Calculated properties

We ran HISS on cubic GaCr2Se4 in Fd-3m and found that its largest spin moment on one atom is 3.394 μB. We ran DFT (PBEsol) on Rb2VCl4Br2 in I4/mmm (remark: without LO-TO splitting) and found that its highest zone-center phonon frequency is 328 cm⁻¹. When L12 InNi3 is calculated with DFT-LDA, the net magnetic moment is 0.00 μB per atom. We ran DFT (r2SCAN) on trigonal ZnBaO2 in P3121 and found that its calculated band gap is 2.85 eV. When a sheet of B2S2O9 in C2 (2 layers) is calculated with HSE06+D3, the cleavage energy is 0.17 J/m². We ran DFT (r2SCAN) on the (110) surface plane of orthorhombic NiCo4Ru in Amm2 (d_slab = 5.3 Å) and found that its net magnetic moment is 1.71 μB per atom. We ran SCAN+rVV10 on C_i^0 in cubic Pd3Rh in Pm-3m (supercell of 32 atoms, under palladium-rich conditions) (remark: doubtful: it includes the strain energy of another functional's geometry) and found that its formation energy is 0.34 eV. When Ge_C (site 1 of 2) in monoclinic ZnSrC2N4 in P21/m (on 1 of 8 sublattice sites) is calculated with SevenNet-l3i5 (machine-learned potential), the substitution energy is 3.19 eV. When La_Ca^0 in tetragonal La4CaTe5 in I4/mmm (50-site supercell, all Δμ = 0 relative to the elemental phases) is calculated with SevenNet-0 (machine-learned potential), the formation energy is 0.24 eV. When the (101) surface of HfTi2Al4 in I4/mmm (8.3 Å film) is calculated with hybrid DFT (HSE06), the calculated band gap is 0.00 eV. We ran DFT (PBEsol) on NiSn2 in I4/mcm and found that its calculated band gap is 0.00 eV. We ran DFT (r2SCAN) on Sc substituting for Sr in Sr2OsO6 in P-3 (1 in 6) and found that its substitution energy is -0.95 eV. We ran hybrid DFT (HSE06) on O_i^0 in cubic PtTa3 in Pm-3n (supercell of 32 atoms, under tantalum-rich conditions) (remark: doubtful: it includes the strain energy of another functional's geometry) and found that its formation energy is -2.25 eV. We ran DFT (r2SCAN) on tetragonal InPt2Hf2Sb in I-42d and found that its elastic constant C33 is 225.6 GPa, its elastic constant C44 is 77.18 GPa, its Poisson's ratio (Hill average) is 0.302, its longitudinal speed of sound in a polycrystal is 4.346 km/s, its transverse speed of sound in a polycrystal is 2.316 km/s and its elastic Debye temperature is 278.1 K. We ran N12 on P_O (next to 3 Zr) in monoclinic ZrPbO3 in P21/c (on 1 of 24 sublattice sites) and found that its net spin moment of the cell is 1 μB and its largest spin moment on one atom is 0.230 μB. When Sn_Si (site 6 of 7) in triclinic Si7C3Ge4 in P1 (on 1 of 14 sublattice sites) is calculated with mBEEF, the density of states within about 0.4 eV of the Fermi level is 0.049 states/eV per atom. We ran hybrid DFT (HSE06) on C_P (site 2 of 3) in tetragonal In6P5As in P-4m2 (on 1 of 10 sublattice sites) (remark: doubtful: it includes the strain energy of another functional's geometry) and found that its substitution energy is 3.97 eV. When tetragonal FeMnTi2 in P4/mmm is calculated with DFT (r2SCAN) (remark: doubtful), the longitudinal speed of sound in a polycrystal is 4.543 km/s, the transverse speed of sound in a polycrystal is 3.317 km/s and the elastic Debye temperature is 450.1 K. We ran HISS on In_Sn in monoclinic Sn2OFBr in C2/m (on 1 of 12 sublattice sites) (remark: doubtful: the cell isn't fully relaxed) and found that its calculated widest gap near the Fermi level is 1.811 eV, its calculated gap between filled and empty levels is 1.811 eV, its net spin moment of the cell is 1 μB and its largest spin moment on one atom is 0.197 μB. When orthorhombic Cd2Re3Mn3Ge4 in Cmmm is calculated with DFT (PBEsol) (remark: doubtful: the cell and its end members may not have kept one structure), the energy of mixing from Mn3CdGe2 and Re3CdGe2 in the P6/mmm structure is -5.166 meV/atom. We ran DFT (PBEsol) on Ag8InGaSn2Sb4 in Fmm2 and found that its density is 8.862 g/cm³, its mean distance to the nearest neighbour is 2.945 Å, its lattice constant a is 8.571 Å, its lattice constant b is 8.696 Å, its lattice constant c is 17.82 Å and its mean distance from In to its 12 nearest neighbours is 3.180 Å. We ran DFT (PBEsol) on Zn_Nb^0 in tetragonal ZnRh9Nb2 in P4/mmm (simulation box of 48 atoms) and found that its density of states within about 0.4 eV of the Fermi level is 0.897 states/eV per atom. When the (10-10) surface of TiTa6Nb2 in P-3m1 (8.0 Å film) is calculated with DFT (r2SCAN), the mean distance to the nearest neighbour is 2.675 Å, the distance between the film's outermost nuclei is 6.481 Å and the shortest distance between two atoms is 2.566 Å. We ran DFT (PBEsol) on Mn_Zn (site 1 of 2) in trigonal ordered Cd0.75Zn0.25S in P3m1 (on 1 of 6 sublattice sites) and found that its calculated widest gap near the Fermi level is 1.035 eV and its calculated gap between filled and empty levels is 1.035 eV. When RuO2 in P42/mnm is calculated with DFT (PBEsol), the density of states within about 0.4 eV of the Fermi level is 0.680 states/eV per atom, the shear modulus (Hill average) is 97.88 GPa, the Young's modulus (Hill average) is 263.5 GPa, the elastic constant C11 is 314.6 GPa, the elastic constant C12 is 269.7 GPa and the elastic constant C13 is 216.7 GPa. When tetragonal AlFe5V4 in P4/mmm is calculated with DFT (r2SCAN) (remark: doubtful), the formation energy is -0.10 eV per atom. When monoclinic SnPd3Mg2 in C2/m is calculated with SG4, the calculated band gap is 0.00 eV. When Ir substituting for Rh in a sheet of RhSbS3 (1 in 8) is calculated with DFT (r2SCAN), the lattice constant a is 3.649 Å, the lattice constant b is 6.361 Å, the height between the outermost atoms is 6.136 Å, the mean distance from the doped site to its 6 nearest neighbours is 2.416 Å and the change in area per atom is 0.080 %. When Ga_Au (next to 2 In, 4 Mg and 3 Y) in monoclinic InAu3Y3Mg2 in Cm (on 1 of 9 sublattice sites) is calculated with hybrid DFT (HSE06), the substitution energy is 0.58 eV. We ran hybrid DFT (HSE06) on Zr_Bi in rhombohedral BiLuBa2O6 in R-3 (on 1 of 4 sublattice sites) and found that its calculated widest gap near the Fermi level is 2.874 eV, its calculated gap between filled and empty levels is 0.000 eV, its net spin moment of the cell is 1 μB and its largest spin moment on one atom is 0.140 μB. We ran EAM (force field) on tetragonal CuCo2Zr3 in P4/mmm (remark: without LO-TO splitting) and found that its highest zone-center phonon frequency is 225 cm⁻¹. We ran DFT (r2SCAN) on Ge_Pt in trigonal PtTe2 in P-3m1 (on 1 of 9 sublattice sites) and found that its substitution energy is 1.34 eV.